Computed values

r²SCAN+rVV10 gives MeOH adsorbed on GaAs(100)-(2×2), ending in As dimers with one H each (undissociated, 0.78 molecules/nm²) a shortest non-bonded adsorbate H to surface As distance of 2.56 Å, a largest O-H bond length change upon adsorption of 0.008 Å, a largest C-O bond length change upon adsorption of 0.006 Å and a largest C-H bond length change upon adsorption of -0.006 Å.